DFT results

Zn3CdSTe3 (Pmm2), bismuth substitutional on tellurium (Bi_Te) (next to 2 Cd and 2 Zn), site fraction 1/12; DFT-PBEsol (remark: doubtful: the moment doesn't fit the electron count, so bands are partly filled on this k-mesh); total spin magnetic moment of the cell 0.555 μ_B; largest on-site spin moment 0.111 μ_B
Bi2AuY (C2/m), platinum substitutional on gold (Pt_Au), site fraction 1/8; BEEF-vdW; electronic DOS in a window of about ±0.4 eV centered on the Fermi energy 0.507 states/eV per atom
Y5Ge3 (P63/mcm), Zr substituting for Y (8-fold site), 1 in 20; DFT (r2SCAN); substitution energy E_sub 0.52 eV
GaNi6Ta (P4/mmm); DFT (LDA); calculated energy band gap 0.00 eV
Cu2CaBaSi2 (P-3m1), aluminum substitutional on silicon (Al_Si), site fraction 1/8; hybrid DFT (HSE06) (remark: doubtful); electronic DOS in a window of about ±0.4 eV centered on the Fermi energy 0.388 states/eV per atom
WIr3 (Pm-3m), neutral Ir vacancy, 32-atom cell, W-rich; DFT (r2SCAN); formation energy 1.98 eV
Cu2Ag7 (P-1), (100) surface, film thickness 9.6 Å; HISS (remark: doubtful: a label or description may not fit the structure that was computed); electronic DOS in a window of about ±0.2 eV centered on the Fermi energy 0.281 states/eV per atom
SnGe2SeTe2 (Cm), (010) surface, film thickness 6.3 Å; PET-OMat-S (machine-learned potential); surface energy σ 0.35 J/m²
A15 AuTa3, ruthenium substitutional on gold (Ru_Au), site fraction 1/8; PET-MAD-S 1.6 (machine-learned potential); substitution energy E_sub -0.74 eV
Bi2O2Te (I4/mmm), In substituting for Bi, 1 in 10; Hartree-Fock; calculated largest E_g near the Fermi energy 5.289 eV; calculated gap between the highest occupied and lowest unoccupied levels 5.289 eV
HgAg4Ge2S7 (Cc), oxygen substitutional on sulfur (O_S) (site 2 of 7), site fraction 1/14; hybrid DFT (HSE06); calculated largest E_g near the Fermi energy 1.551 eV; calculated gap between the highest occupied and lowest unoccupied levels 1.551 eV
Fe4Cu3CdO12 (Im-3), neutral Fe vacancy, 40-atom cell, from the pure elements; r2SCAN+rVV10 (remark: doubtful: it includes the strain energy of another functional's geometry); formation energy 5.59 eV
Pt3Fe (P4/mmm), magnesium substitutional on platinum (Mg_Pt) (site 2 of 2), site fraction 1/24; DFT (r2SCAN); electronic DOS in a window of about ±0.4 eV centered on the Fermi energy 0.670 states/eV per atom; total spin magnetic moment of the cell 0.060 μ_B; largest on-site spin moment 3.623 μ_B
Pd5Na10S9O (P1), large pair separation; hybrid DFT (HSE06); calculated largest E_g near the Fermi energy 2.112 eV; calculated gap between the highest occupied and lowest unoccupied levels 2.112 eV
BaVF6 (R-3m), (11-20) surface, 7.4 Å film; hybrid DFT (HSE06); EA 4.99 eV
Sn2Pb2S3Te (P-1), (100) surface, film thickness 13.8 Å; hybrid DFT (HSE06) (remark: doubtful: the cells may differ in a second way, such as a distortion that only some of them made, so their differences needn't come from the stated change); calculated minimum direct energy gap 1.490 eV
Ni4Co3Fe3 (P3m1); rVV10; electronic DOS in a window of about ±0.4 eV centered on the Fermi energy 1.188 states/eV per atom; spin polarization ratio near the Fermi energy -32.54 %; largest on-site spin moment 2.268 μ_B
In (P4132); DFT (r2SCAN); lattice parameter a 8.156 angstrom; ρ 7.029 g/cm3; average nearest-neighbor distance ⟨d_NN⟩ 3.199 angstrom; shortest interatomic distance 3.199 angstrom; vs lab value: In (face-centred tetragonal, I4/mmm): density = 7.31 g/cm³ (293 K)
InGaSSe (C2/m), Al substituting for Ga, 1 in 6; DFT (LDA) (remark: doubtful: it includes the strain energy of another functional's geometry); substitution energy E_sub -0.57 eV
purple plague (Al2Au) (Fm-3m), ruthenium substitutional on gold (Ru_Au), site fraction 1/8; optB88-vdW (remark: doubtful: it includes the strain energy of another functional's geometry); substitution energy E_sub 0.04 eV
SrMoO4 (P21/c), (001) surface, 3.5 Å film; DFT-PBEsol; surface energy σ 0.34 J/m²
anti-CdI2-type Ta2C, chlorine substitutional on carbon (Cl_C), 16.7% Cl substitution; DFT (r2SCAN); electronic DOS in a window of about ±0.4 eV centered on the Fermi energy 0.387 states/eV per atom
Pd2WHfZr4Si8 (Cm); LAK (remark: doubtful: it includes the strain energy of another functional's geometry); enthalpy of mixing ΔH_mix from the Pm end members Zr2HfPdSi4 and Zr2WPdSi4 38.79 meV atom⁻¹
NdCsS2 (R-3m), (11-20) surface, film thickness 4.2 Å; DFT-PBEsol; calculated energy band gap 0.00 eV